{"formula": "La2Sc2Bi2P", "sg": "I4/mmm", "case": "neutral P-on-Bi antisite, 35-atom cell", "xc": "HSE06", "DOS near E_F (about ±0.4 eV) [states/eV per atom]": 0.659}
{"formula": "Ba2AgB2O6", "sg": "No. 12", "xc": "HISS", "DOS near E_F (about ±0.4 eV) [states/eV per atom]": 0.094}